First-principles data

Calculations on cadmium germanium phosphide chalcopyrite (+0.5% biaxial strain in the (001) plane) with HSE yield a strain perpendicular to the (001) plane of -0.571 %. With HSE, we obtain for Cu2MnSiSe4 (I-42m) (+0.8% biaxial strain in the (001) plane) a strain perpendicular to the (001) plane of -1.032 %. With r²SCAN, we obtain for KGaSnS4 (I-4) (+0.75% biaxial strain in the (001) plane) a strain perpendicular to the (001) plane of -0.819 %. Calculations on Ba3Ti2S6 (I4/mmm) (-0.5% biaxial strain in the (001) plane) with GGA-PBEsol yield a strain perpendicular to the (001) plane of 0.311 %. With r²SCAN, we obtain for Li2NaTaS4 (P-42m) (+3% biaxial strain in the (001) plane) a strain perpendicular to the (001) plane of -0.313 %. Calculations on bismuth oxytelluride (Bi2O2Te) (I4/mmm) (+1.6% biaxial strain in the (001) plane) with r²SCAN yield a strain perpendicular to the (001) plane of -1.327 %. Calculations on chalcopyrite zinc silicon nitride (+1.2% biaxial strain in the (001) plane) with r²SCAN yield a strain perpendicular to the (001) plane of -1.336 %. With r²SCAN, we obtain for D022 VPd3 (I4/mmm) (-2% biaxial strain in the (001) plane) a strain perpendicular to the (001) plane of 2.275 %. With r²SCAN, we obtain for La3ZnIn2 (P4/mmm) (+2.25% biaxial strain in the (001) plane) a strain perpendicular to the (001) plane of -2.648 %. Calculations on Zr2Ti2GeSi (P4mm) (+1% biaxial strain in the (001) plane) with r²SCAN yield a strain perpendicular to the (001) plane of -0.540 %. Calculations on ordered Mg0.5Cd0.5Se (P-4m2) (-1.2% biaxial strain in the (001) plane) with r²SCAN yield a strain perpendicular to the (001) plane of 1.712 %. Calculations on PdPtAgGa (I4/mmm) (+2% biaxial strain in the (001) plane) with r²SCAN yield a strain perpendicular to the (001) plane of -2.803 %. Calculations on Ti2FeIr2PdAl2 (P-4m2) (+2% biaxial strain in the (001) plane) with r²SCAN yield a strain perpendicular to the (001) plane of -3.501 %. With r²SCAN, we obtain for ThCr2Si2-type SrCo2Si2 (I4/mmm) (-0.5% biaxial strain in the (001) plane) a strain perpendicular to the (001) plane of 0.704 %. Calculations on cadmium silicon phosphide (CdSiP2) (I-42d) (-0.5% biaxial strain in the (001) plane) with r²SCAN yield a strain perpendicular to the (001) plane of 0.600 %. Calculations on ordered MgS0.2Se0.8 (I4/mmm) (-0.75% biaxial strain in the (001) plane) with r²SCAN yield a strain perpendicular to the (001) plane of 0.452 %. With r²SCAN, we obtain for ZnHgSeTe (P3m1) (+1.5% biaxial strain in the (001) plane) a strain perpendicular to the (001) plane of -0.973 %. Calculations on LaPtIn3 (I4mm) (+2% biaxial strain in the (001) plane) with r²SCAN yield a strain perpendicular to the (001) plane of -2.741 %. Calculations on cadmium tin arsenide (CdSnAs2) (P-4m2) (-1.2% biaxial strain in the (001) plane) with r²SCAN yield a strain perpendicular to the (001) plane of 1.317 %. With r²SCAN, we obtain for ordered MgS0.5Se0.5 (I-42d) (-2% biaxial strain in the (001) plane) a strain perpendicular to the (001) plane of 2.661 %. With r2SCAN+D3(BJ), we obtain for ZrTe (P4/nmm) (-1.2% biaxial strain in the (001) plane) a strain perpendicular to the (001) plane of 0.842 %. With r²SCAN, we obtain for Cs2ZnF5 (P4/mmm) (-2% biaxial strain in the (001) plane) a strain perpendicular to the (001) plane of 1.509 %. Calculations on MgNb2Ni3 (P4/mmm) (-1.6% biaxial strain in the (001) plane) with r²SCAN yield a strain perpendicular to the (001) plane of 1.712 %. Calculations on La2Zn2AsSbO2 (P4mm) (+2.4% biaxial strain in the (001) plane) with HSE yield a strain perpendicular to the (001) plane of -2.171 %.